Calculated properties

## sodium mercury selenide (NaHgSe) [C2/m], (010) slab, thickness t = 10.7 Å
HSE06 hybrid DFT results
ionization potential: 5.30 eV

## ZnAlPS [R3m], (11-20) slab, thickness t = 17.2 Å
mTASK results
ionization potential: 6.12 eV

## CsPbAs [R3m], (010) surface, 10.9 Å film
SG4 results
ionization potential: 2.89 eV

## TeSe2 [R-3m], isolated sheet, 5-layer slab
MGGAC results
ionization potential: 5.84 eV

## AlB2N3 [P63/mcm], sheet, 1 layer
r²SCAN+rVV10 results
ionization potential: 5.66 eV

## alpha-silver vanadium trioxide, (001) slab, thickness t = 10.6 Å
HSE06 hybrid DFT results
ionization potential: 7.85 eV

## AgHg2AlS4 [I-42m], (100) surface, 8.6 Å film
r2SCAN meta-GGA results
ionization potential: 6.49 eV

## cadmium tin selenide (CdSn3Se4) [R-3m], (10-10) slab, thickness t = 6.0 Å
vdW-DF3-opt1 results
ionization potential: 4.93 eV

## CsMoTeO6 [P312], (11-20) surface, 10.7 Å film
r2SCAN meta-GGA results
ionization potential: 7.34 eV

## Ca2AlGeAs [P21/m], (010) surface, 16.9 Å film
DFT (PBEsol) results
ionization potential: 3.69 eV

## Rb2KAt3 [P-3m1], (11-20) slab, thickness t = 10.4 Å
rev-vdW-DF2 results
ionization potential: 5.15 eV

## NaAcTe2, (11-20) film, about 9 Å thick ({110} on the underlying cubic axes), with Sb for the outermost Ac
HSE06 hybrid DFT results
ionization potential: 5.43 eV

## beryllium dihydride [I-42d], (110) slab, thickness t = 5.6 Å
r²SCAN+rVV10 results
ionization potential: 7.77 eV

## ordered In0.5Ga0.5As0.5Sb0.5 [Cm], (010) slab, thickness t = 8.6 Å
DFT-LDA results
ionization potential: 4.89 eV

## InSeF [C2/m], isolated sheet, number of layers: 1
r²SCAN+D3(BJ) results
ionization potential: 6.36 eV

## ordered Cd0.8Hg0.2O [C2/m], (100) slab, thickness t = 14.4 Å
r²SCAN+D3(BJ) results
ionization potential: 4.72 eV

## ordered Sn0.5Ge0.5SSe [P21/m], isolated sheet, 3-layer slab
r2SCAN meta-GGA results
remark: doubtful
ionization potential: 6.44 eV

## ordered GaAs0.8Sb0.2 [I-4m2], (100) slab, thickness t = 6.1 Å
HSE06 hybrid DFT results
ionization potential: 5.07 eV

## ordered CdS0.2Te0.8 [Cm], (010) slab, thickness t = 6.8 Å
r²SCAN+D4 results
ionization potential: 5.59 eV

## InSiTe3 [P-31m], isolated sheet, 2-layer slab
PBEsol+D3(BJ) results
ionization potential: 5.03 eV

## rubidium mercury bromide (RbHgBr3) [C2/m], (001) slab, thickness t = 5.1 Å
r2SCAN meta-GGA results
ionization potential: 6.96 eV

## zirconium tin sulfide (ZrSn2S6) [P-31m], isolated sheet, 2-layer slab
DFT-LDA results
ionization potential: 6.97 eV

## NaSnF2Br [P21/m], (010) slab, thickness t = 4.0 Å
MVS results
ionization potential: 6.23 eV

## Sn2OFBr [Cmme], (110) slab, thickness t = 7.7 Å
DFT (PBEsol) results
ionization potential: 5.17 eV